DFT results

formula; space group; system; theory; result
Cu₄FeS₄; I4̄2m; -; r2SCAN; bulk modulus B 85 GPa
PdTi₃O₈; Pmmm; -; HSE06; "theoretical minimum direct energy gap 1.07 eV; theoretical band gap with SOC 1.09 eV; density 5.07 g/cm3; formation energy with respect to competing phases 67 meV/atom"
Mn₃Co; P4/mmm; -; r2SCAN; bulk modulus B 105 GPa
InNb₃O₆; P1̄; -; r2SCAN; ΔHf -2.44 eV atom⁻¹
BiScIrO6; P21/c; -; r2SCAN+rVV10; "site magnetic moment (max.) 0.89 μ_B; saturation magnetization 0.00 T; energetic preference for ferromagnetism over the lowest-lying alternative ordering -156 meV per magnetic atom"
CdZn₂CrN₄; I4̄; -; HSE06; theoretical minimum direct energy gap 2.22 eV
MoSn₃As₆; C2/m; -; r2SCAN+rVV10; theoretical band gap 0.00 eV
Th₂NiC₂; I4/mmm; -; r2SCAN; "density 10.39 g/cm3; formation energy with respect to competing phases -56 meV/atom; cohesive energy Ec 6.82 eV atom⁻¹; density of states at the Fermi energy 0.26 per eV per atom"
CuCoSe₂; I4̄2d; -; r2SCAN+rVV10; "site magnetic moment (max.) 2.07 μ_B; saturation magnetization 0.00 T; Fermi-level spin polarization magnitude 0.00 %; energetic preference for ferromagnetism over the lowest-lying alternative ordering -5.5 meV per magnetic atom"
BaSc₂Sn₃; P3̄m1; -; r2SCAN; "density 5.36 g/cm3; formation energy with respect to competing phases 160 meV/atom; cohesive energy Ec 3.90 eV atom⁻¹; density of states at the Fermi energy 0.52 per eV per atom"
MnCrF7; P-1; -; r2SCAN+U+rVV10; net magnetic moment μ 0.00 μB/atom
Sr₃Cr₄O₁₂; Im3̄m; double counting: following, bands: r2scan, kelvin: 600; r2SCAN+DMFT at 600 K; magnetic-ion PDOS normalized to the total DOS at the poorer DMFT gap edge (0 when the gap is absent or determined by a wide band) 0.00 %
BaNi₂Cl₆; Fd3̄m; -; r2SCAN+U; ΔHf -1.42 eV atom⁻¹
MgGa₂SnO₆; Pna2₁; -; r2SCAN; ΔHf -2.19 eV atom⁻¹
(121) CeMnFeB₆ surface; Imm2; -; r2SCAN; E_surf 2.09 J/m²
FeScGaAlN₄; P3m1; -; r2SCAN; ΔHf -1.06 eV atom⁻¹
Fe₃H; P4̄m2; -; r2SCAN; "shear modulus G 59 GPa; E-modulus 158 GPa"
NaZnAsO4; P63; -; HSE06; ΔHf -1.62 eV atom⁻¹
Ni₂AlZr₂N₅; Pc; -; r2SCAN; "site magnetic moment (max.) 1.47 μ_B; saturation magnetization 0.11 T; energetic preference for ferromagnetism over the lowest-lying alternative ordering -164 meV per magnetic atom"
Mg₅VO₆; C2/m; -; r2SCAN+U; "shear modulus G 129 GPa; E-modulus 309 GPa"
HgReO₃; Pmmm; -; r2SCAN+rVV10; net magnetic moment μ 0.00 μB/atom
Bi4O2(SO4)S3; P-1; -; r2SCAN+rVV10; atomic volume 20.3 Å3/atom
cubic PbZrO3; Pm-3m; -; r2SCAN; ΔHf -2.65 eV atom⁻¹
La2HfO4; P3m1; -; r2SCAN; atomic volume 17.5 Å3/atom